DFT results

compound & space group & functional & mixing energy relative to Hg$_7$S$_2$Te$_5$ and Hg$_7$Se$_2$Te$_5$ in the Cm structure [meV/atom] \\
\hline
Hg7SeSTe5 & #8 & LDA & 0.063 \\